Within r²SCAN+rVV10, the Au_Ni defect in hcp Ni (1 of 36 replaced) is found to have a ΔE_sub of 0.72 eV.
Within r²SCAN, the Li_V defect in B2 RuV (1 of 16 replaced) is found to have a ΔE_sub of -0.83 eV.
Within r²SCAN, the Hg_Au defect in In4Au3 (I-43d, no. 220) (1 of 12 replaced) is found to have a ΔE_sub of 0.56 eV.
Within HSE, Sn substituting for Al in Hf2PdAl3 (P63/mmc) (1 in 18) is found to have a ΔE_sub of 0.63 eV.
Within DFT-LDA, the S_Br defect (site 3 of 6) in GaRbBr6 (P1, no. 1) (1 of 18 replaced) (remark: doubtful: it includes the strain energy of another functional's geometry) is found to have a ΔE_sub of 2.55 eV.
Within r²SCAN+SOC, the I_Te defect (site 3 of 3) in Sr2GeTe4 (Ama2, no. 40) (1 of 16 replaced) (remark: doubtful: it includes the strain energy of another functional's geometry) is found to have a ΔE_sub of -0.03 eV.
Pt substituting for Pd in Y3PdAg2 (P4/mmm) (1 in 4) was studied in HSE (remark: doubtful: it includes the strain energy of another functional's geometry), where its ΔE_sub equals -0.76 eV.
Within GGA-PBEsol, Ga substituting for Zn in TaNi9Zn2 (P4/mmm) (1 in 8) is found to have a ΔE_sub of -0.82 eV.
Al substituting for Sn in YNiSn (P31m) (1 in 9) was studied in GGA-PBEsol, where its ΔE_sub equals 0.41 eV.
Within vdW-DF-cx, the La_Sr defect in PdSrSb (I4_1md, no. 109) (1 of 10 replaced) (remark: doubtful: it includes the strain energy of another functional's geometry) is found to have a ΔE_sub of -0.43 eV.
Within HSE, the Zn_Ga defect in Ga2Cu2S3Te (C2, no. 5) (1 of 8 replaced) (remark: doubtful: it includes the strain energy of another functional's geometry) is found to have a ΔE_sub of 0.75 eV.
Within r²SCAN, the Cr_Si defect (site 2 of 2) in y-Y2Si2O7 (1 of 8 replaced) is found to have a ΔE_sub of 3.42 eV.